DFT results

monoclinic hafnia, Si_Hf-Y_Hf pair, charge -1, atom: O with 1 Si at 1.64 Å, 1 Hf at 2.22 Å and 1 Y at 2.33 Å, 1.6 Å from the defect
functional: PBEsol ΔSCF on r2SCAN geometries
remark: such values missed their lab check
oxygen 1s core-electron binding energy minus its value at the same site in the defect-free lattice: 0.36 eV
O 1s XPS chemical shift vs. the mean of all oxygen sites in the defect-free crystal: 0.12 eV

CH4 on the (101) surface of α-cristobalite SiO2 carrying 4.9 Cl atoms per nm², adsorbed as the whole molecule, 0.61 per square nanometre
functional: r2SCAN+rVV10
remark: not checked against measurements
adsorption energy, negative when adsorption is favourable: -0.14 eV